DFT results

Q: What does transition-state theory on r2SCAN+rVV10 give for tetrakis(dimethylamido)hafnium adsorbed on a full inhibitor layer of (dimethylamino)trimethylsilane (bound by SiMe3(NMe2) + H* → SiC3H9* + C2H7N; 0.7 per nm²) on methylated amorphous SiO2 (a model of SiOCH), with 2.8 Si-CH3 and 1.4 OH per nm² (1.45 nm² cell, gas at 10 Pa) (remark: not checked against measurements; one patch of a glass that a learned potential made; the slab may have a lower form; with estimated vibrations)?
A: The log10 of the equilibrium fractional coverage by the intact molecule, ignoring reactions (250 °C) is -7.8.

Q: What does RPBE on r2SCAN+rVV10 geometries give for one Sn atom on free-standing graphene with a N-substituted C monovacancy (3 N atoms replacing the rim atoms) (remark: not checked against measurements)?
A: The barrier to pass through the sheet from where it lands is 5.37 eV.